Simulation summary

AFQMC on the volume (with the RPA's size correction and r²SCAN's curve) predicts that barium orthotellurate [#225] has a volume by AFQMC of 17.08 Å³ per atom and a bulk modulus by AFQMC of 105 GPa.